First-principles data

Q: What does r2SCAN+rVV10//rev-vdW-DF2 give for D022 titanium trialuminide (I4/mmm, no. 139) (remark: not checked against measurements)?
A: The ΔfG at T = 200 °C within the harmonic approximation is -0.409 eV atom⁻¹, the ΔfG at T = 300 °C within the harmonic approximation is -0.403 eV atom⁻¹ and the ΔfG at T = 400 °C within the harmonic approximation is -0.396 eV atom⁻¹.

Q: What does B3LYP-D4/C-PCM with no outer waters give for the [Mn(H2O)6]3+ cation in aqueous media (octahedron, 2S+1 = 5)?
A: The internuclear distance between the most positively charged H and the O bonded to it is 0.977 angstrom, the E_ZPE is 394.2 kJ/mol and the coordination number of the Mn center is 6.

Q: What does HSE06-D3//r2SCAN+rVV10 give for AlEt3 adsorbed on amorphous HfO2 with 6.7 OH per nm² (molecularly adsorbed at 0.84 per nm²) (remark: not checked against measurements; one small patch, and a learned potential made the glass; counts from the monomer, though the vapour can be largely dimers)?
A: The adsorption energy (negative if bound) is -2.13 eV.

Task: estimate the r2SCAN on r2SCAN+rVV10 geometries result for the reaction Ge-O + H2 → Ge-H + H-O of one molecule with one Ge-O bond in vitreous GeO2 (one representative site, d(Ge–O) = 1.76 Å, ∠Ge–O–Ge = 126°, attacked Ge bound to 4 O, leaving O to 2 Ge) (remark: not checked against measurements; a learned potential made the glass).
Answer: E(pre-reaction complex) − E(empty glass) − E(free molecule) 0.02 eV

Q: What does HSE06 (relaxed in HSE06) give for fluorine substituting for oxygen in amorphous gallium zinc oxide with Ga:Zn = 1:5 (oxygen position formerly bound to gallium (1.87 Å) and zinc (2.02, 2.03, 2.12 Å), electron chemical potential at the CBM, atomic references ½F2 and ½O2) (remark: a learned potential made the glass; not checked against measurements; one site in one model; the ion has left its site, so it's more like an interstitial near a neutral vacancy)?
A: The E_form, charge state -1 is 0.30 eV.

Task: estimate the HSE06 (partly with r2SCAN force constants) + T-matrix and Boltzmann transport result for vanadium substituting for Al in w-aluminium nitride (q = +2, without phonon-carrier scattering, orientational average) (remark: the same calculation in r2SCAN missed its lab check on dopants that give free carriers; the defect's scattering is probably a little low).
Answer: κL at 300 K with 1 × 10¹⁷ defects/cm³ 340 W/m·K, 300 K lattice thermal conductivity at a defect density of 1E18 cm-3 337 W/m·K, lattice thermal conductivity at 300 K for a defect concentration of 1 × 10¹⁹ cm⁻³ 315 W/m·K, phonon thermal conductivity at 300 K and a defect density of 1 × 10²⁰ cm⁻³ 212 W/m·K and kL (300 K, defect conc. 1e21 cm⁻³) 86.8 W/m·K

Q: What does DFT (PBEsol) give for the band of the rock of NH2 bonded to Hf and Si (one mode per cell) at the reacting site after the step N-HfCl3* + NH3 → N-HfCl2(NH2)* + HCl (earlier: HfCl4 binds at N-H and loses Cl as HCl) on (0001)-oriented β-Si3N4 with 6.0 NH2 and 6.0 NH surface species per nm² (cell area 1.5 nm²) (remark: not checked against measurements; the product may have lower forms; less sure, as it couples to atoms that were held)?
A: The integrated IR absorption intensity per cell, polarised along the surface normal is 26 km/mol.

Q: What does ωB97M-V//ωB97X-D3(BJ) give for the gas-phase dissociation O3⁺ (much stretched) → O2 + O⁺ (parent molecule: ozone) (remark: not checked against measurements; the double hybrid and the other functionals disagree; spin-contaminated; DFT may falsely share the charge between the ion's pieces)?
A: The 0 K dissociation energy is 2.28 eV.